At the DFT (r2SCAN) level, the (110) surface of HoPd2Si (space group Pnma) shows an E_vac − E_F of 4.10 eV.
At the r2SCAN+rVV10 level, the (10-10) surface of BiTe2 (space group P-3m1) shows an E_vac − E_F of 4.32 eV.
According to DFT (r2SCAN), an orthorhombic FeGa(100) slab (space group Pnma) has an E_vac − E_F of 4.30 eV.
At the DFT (r2SCAN) level, a trigonal B₇CdHgTi₄Zn₂(0001) slab (space group P3̄m1) shows an E_vac − E_F of 4.25 eV.
At the DFT (r2SCAN) level, a tetragonal CoFe₂(110) slab (space group P4/mmm) shows an E_vac − E_F of 4.86 eV.
According to DFT (r2SCAN), an orthorhombic NiPd₂Te₂(010) slab (space group Ibam) (NM calculation) has an E_vac − E_F of 4.64 eV.
According to r2SCAN+rVV10, a rhombohedral Al₂AsSi₂Y₂(011̄8) slab (space group R3̄m) has an E_vac − E_F of 4.20 eV.
According to r2SCAN+rVV10, an orthorhombic Ac₃Pb₄(114) slab (space group Cmcm) has an E_vac − E_F of 3.40 eV.
According to r2SCAN+rVV10, a monoclinic GeNb₂Te₄(001) slab (space group P2/m) has an E_vac − E_F of 4.69 eV.
According to DFT (r2SCAN), a hexagonal dimolybdenum nitride(101̄2) slab (space group P6₃/mmc) has an E_vac − E_F of 4.20 eV. Experiment gives Mo2N (phase not stated) a work function of 5.33 eV.
According to DFT (r2SCAN), a monoclinic FePd₁₃(100) slab (space group C2/m) has an E_vac − E_F of 4.86 eV.
At the DFT (r2SCAN) level, the (0001) surface of Sr6Ru5O18 (space group R-3) shows an E_vac − E_F of 4.35 eV.
According to r2SCAN+rVV10, a monoclinic Ge₂IrNi(011) slab (space group P2₁/m) (NM calculation) has an E_vac − E_F of 4.71 eV.
According to DFT (r2SCAN), the (10-11) surface of Er2RhSi3 (space group P63/mmc) has an E_vac − E_F of 3.88 eV.
At the DFT (r2SCAN) level, a C14 Laves phase Cu₃Mg₂Si(101̄2) slab shows an E_vac − E_F of 3.52 eV.
At the DFT (r2SCAN) level, a trigonal O₂PTh₂(011̄2) slab (space group P3̄m1) shows an E_vac − E_F of 1.73 eV.
At the DFT (r2SCAN) level, the (001) surface of MoPt5Si (space group P4/mmm) shows an E_vac − E_F of 5.26 eV.
At the r2SCAN+rVV10 level, a rhombohedral CuGe₆Te₇(0001) slab (space group R3̄) shows an E_vac − E_F of 5.11 eV.
According to r2SCAN+rVV10, the (01-15) surface of UN (space group R-3m) has an E_vac − E_F of 2.64 eV. Measurements on UN (Fm-3m) find a work function of 3.1 eV (thermionic emission).
According to DFT (r2SCAN), a tetragonal CoPt(001) slab (space group P4/nmm) has an E_vac − E_F of 5.26 eV.
At the DFT (r2SCAN) level, a tetragonal Al₄MnNi₃(103) slab (space group P4/mmm) shows an E_vac − E_F of 4.56 eV.
At the r2SCAN+D4 level, a rhombohedral Bi₃S₄(0001) slab (space group R3̄m) shows an E_vac − E_F of 4.79 eV.
At the DFT (LDA) level, a hexagonal zirconium mononitride(101̄1) slab (space group P6₃/mmc) shows an E_vac − E_F of 3.32 eV. Experimentally, ZrN (Fm-3m) has a work function of 3.9 eV.
According to DFT (PBEsol), a hexagonal CaRh₂Zn₃(303̄1) slab (space group P6/mmm) has an E_vac − E_F of 3.82 eV.